Computed values

At the LAK on r2SCAN geometries level, an In atom (neighbours O at 2.07, 2.07, 2.07, 2.18 and 2.25 Å; nearest metal Ga at 2.96 Å; 6.23 Å from the defect) at an O vacancy holding one H (charge 0; as H on metal; the missing O was bonded to 2 In and 2 Zn; nearest metals Zn at 1.7 Å, Zn at 1.7 Å, In at 2.7 Å, Ga at 3.0 Å and In at 3.2 Å) in amorphous InGaZnO4 generated with a cooling rate of 270 K/ps (remark: not checked against measurements; a learned potential made the glass; the structure isn't a minimum in HSE06; it may ionize in a larger cell; the isotropic part lacks core polarization; this form is never the stable one in HSE06) shows a ¹¹⁵In isotropic hyperfine coupling constant of 68.8 MHz, a weakest principal hyperfine coupling to the indium-115 nucleus of 66.3 MHz, a middle eigenvalue of the In-115 hyperfine matrix (ordered by magnitude) of 66.9 MHz and a ¹¹⁵In HFCC (largest-magnitude principal component) of 73.3 MHz.